DFT results

formula	space group	system	functional	remark	result
Zr-substituted wurtzite AlN (cation-site fraction 12.5%) with compensating cation vacancies (cation-site fraction 4.17%)	-	zero stress, one Al40Zr6N48 special quasirandom structure (SQS)	DFT (PBEsol)	the same calculation in r2SCAN+rVV10 missed its lab check	high-frequency relative permittivity ε∞ perpendicular to c 5.11; ion-clamped dielectric constant parallel to c 5.35
Si-I	-	nitrogen–arsenic defect pair (N_i–As_Si), lowest-energy configuration for each charge state	DFT (r2SCAN)	-	relaxation volume ΔV_rel of the 0 charge state 10.5 Å3; min. slope of formation energy vs. (001) biaxial tensile strain across orientational variants of the defect, charge 0 -111 meV/%; maximum dE_f/dε over defect orientations for biaxial tensile strain in the (001) plane, charge state 0 -18 meV/%; strain derivative of the defect formation energy for uniaxial stress along [110] (tensile strain positive), charge state 0, minimum over defect orientations -97 meV/%; dE_f/dε for uniaxial stress ∥ [110] (ε > 0 in tension, q = 0, max. over orientations) 14 meV/%
an O vacancy near the interface of SiO2 on the polar faces of GaN	-	2.5 Å into the amorphous SiO2 from interface 1, the Ga face, (0001), of GaN against SiO2, at a site bonded to 2 Si	hybrid DFT (HSE06)	one site in one model; the defect moves or rebonds away from this site; a charge may be bound only by the small cell	net spin moment of the cell at charge +2 0.00 Bohr magnetons; smallest Si-Si interatomic distance across the vacant site (charge state +2) 4.31 Å
OH-covered a-SiO2 with 4.1 OH sites per nm²	-	reaction O-H* + SiH(NMe2)3 → O-Si(NMe2)3* + H2 (first ligand exchange), A_cell = 1.45 nm²	rev-vdW-DF2//r²SCAN+rVV10	r2SCAN+rVV10 missed its lab check on barriers; includes a rearrangement after desorption; one patch of a glass that a learned potential made	overall Ea (max. rise from any state to a later state, incl. desorption) 1.69 eV
gaseous AlMe2(iPr)	-	name: isopropyldimethylaluminium	ωB97M-V//ωB97X-D3(BJ)	the ion is at best metastable	Al(3p) character of the attached electron's orbital at the anion's equilibrium geometry 53 %; Al(3s) character of the attached electron's orbital at the anion's equilibrium geometry 14 %; H(1s) character of the attached electron's orbital at the anion's equilibrium geometry 8 %; C(2p) character of the attached electron's orbital at the anion's equilibrium geometry 5 %; weight of the relaxed anion's excess-electron orbital outside the span of the occupied free-atom shells 16 %; RMS orbital radius of the additional electron in the relaxed negative ion 2.5 Å
bond scission in SiH3Cl* giving SiH3* + Cl* on Si-terminated tetragonal MoSi2(112) after adsorption of an additional 16.9 Si atoms nm⁻²	-	slab cell with a surface area of 1.24 nm²	harmonic transition-state theory on rev-vdW-DF2	this method missed its lab check on clean surfaces' barriers; the layer has a lower arrangement that the search missed; the surface itself rearranges; counts from the reactant's rearranged layer	reactive sticking coefficient at 300 °C (log10) -5.6
wurtzite AlN doped with 41.7% Gd on the cation sites	-	zero stress, one Al28Gd20N48 special quasirandom structure (SQS)	DFT (PBEsol)	-	open-circuit longitudinal sound velocity along the c axis 6.16 km/s
monoclinic HfO2	P21/c	nitrogen–nitrogen defect pair (N_i–N_i), charge 0, atom: N with 1 N at 1.14 Å and 3 Hf at 2.26 to 2.88 Å, part of the defect	HSE06 ΔSCF on r²SCAN geometries	such values missed their lab check	N 1s core-level binding energy shift relative to substitutional N on the O site in charge state -1 5.94 eV
face-centered cubic Ir(100) with one adsorbed Cl atom in each surface cell	-	surface unit cell of area 118 Å²	LAK + Boltzmann transport	the same calculation in r2SCAN missed its lab check	surface diffuseness 1 − p (0 = fully specular) 0.411; surface-scattering contribution to the resistivity–thickness product per surface, thick-film limit 3.09 μΩ cm nm; σ_diff per defect 17.2 Å²; defect-induced increase in the resistivity-thickness product, scaled to a defect density of 1 nm⁻² 1.29 μΩ cm nm
bare (0001) surface of α-Al2O3	-	P atom (bonded to 3 H, and to Al of the surface) of intact adsorbed PH3, θ = 0.73 nm⁻²	HSE06 ΔSCF on r²SCAN+rVV10 geometries	not checked against measurements	P 2p3/2 core-level shift with respect to P bound to 3 H atoms in gaseous PH3 0.78 eV
zinc-blende BP	F-43m	boron-site germanium (Ge_B), [defect] = 1×10²⁰ cm⁻³, q = +1, ignoring scattering from mobile carriers	HSE06 (partly with r²SCAN force constants) + T-matrix and Boltzmann transport	the same calculation in r2SCAN missed its lab check on dopants that give free carriers; from a small supercell, whose images affect the defect strongly	lattice thermal conductivity κL at 300 K in the mass-only approximation for defect scattering 186 W m-1 K-1; κ_lat at 300 K with the defect modeled as a pure force-constant perturbation 376 W m-1 K-1
hydroxylated wurtzite ZnO(0001) with a bridging OH density of 5.6 × 10¹⁴ cm⁻²	-	In atom (in C2H6In; bonded to 2 C, and to 2 O of the surface) of the adsorbed product of the step O-H* + InMe3 → O-InMe2* + CH4, θ = 0.92 nm⁻²	r²SCAN ΔSCF on r²SCAN+rVV10 geometries	not checked against measurements; the slab has an unscreened polarization field; the product may have lower forms	XPS chemical shift of In 3d5/2 referenced to In bound to 3 C in gaseous In(CH3)3 -3.15 eV; initial-state part of the In 3d5/2 shift (relative to In bonded to 3 C in gaseous InMe3) -1.94 eV; final-state (screening) part of the In 3d5/2 shift (relative to In bonded to 3 C in gaseous InMe3) -1.21 eV
Rh(211) surface reaction Cp + O → cyclo[CCHCHCHCH] + OH (all species adsorbed)	-	-	harmonic transition-state theory on RPBE//rev-vdW-DF2	-	log10 of the forward rate coefficient in s⁻¹ per surface site at 200 °C, for unit coverages of the reactants -2.4; log10 of the forward rate coefficient in s⁻¹ per surface site at 300 °C, for unit coverages of the reactants 0.2; log10 of the forward rate coefficient in s⁻¹ per surface site at 400 °C, for unit coverages of the reactants 2.1; log₁₀(k_−1/s⁻¹), reverse step, per site with θ = 1 for each reacting adsorbate, T = 300 °C 3.1
the aqueous cleavage of the Si-O bond of Si-OH at a corner of the cube Si8O12, whose other corners bear H (a cluster model of SiO2) by HF with H3O⁺	-	3 further explicit waters, etchant at 1 mol/L, its parts already together, associative path	ωB97M-V/SMD//B3LYP-D4	this method missed its lab check; the change with temperature is unreliable	largest free energy barrier at 80 °C measured from the reactants or any preceding minimum 83.1 kJ/mol; log10 of the Eyring rate constant per bond (s⁻¹) at 80 °C and 1 M preassociated etchant 0.6
gas-phase conversion of NbBr5 to Nb(SiH3)Br4 via silylation by SiH4 with release of HBr	-	-	r²SCAN-D4//ωB97X-D3(BJ)	not checked against measurements	enthalpy barrier at 298 K with respect to the free reactants on the singlet potential energy surface 109.2 kJ/mol
an antiparallel bilayer of PtSe2 midway between AbC AcB and AbC BaC stacking	-	under a vertical pressure of 1 GPa, sites lettered from the bottom, anions in capitals	rev-vdW-DF2	not checked against measurements; sensitive to the choice of valence shells	H − H(AbC AcB) 41.06 meV per unit cell; interlayer distance between facing atomic planes 2.819 Å